- OH-covered Cu₂O(100) (5.6 bridging OH per nm²), a model for native Cu oxide, reaction O-H* + MoO2(acac)2 → O-MoO(OH)(acac)2* (MoO2(acac)2 = bis(acetylacetonato)dioxomolybdenum), in-plane cell area 1.43 nm², pressure of the gas 10 Pa: transition-state theory on r2SCAN+rVV10 (remark: this method missed its lab check on sticking probabilities; a higher saddle may lie on the way; an unconfirmed saddle; crowded by its periodic images; from a constrained structure, not a true saddle; with estimated vibrations) log10 of the prefactor of the reaction from the adsorbed state in s⁻¹ at 250 °C 13.7, lg(k/s⁻¹) for the reaction starting from the adsorbed state, 250 °C 1.7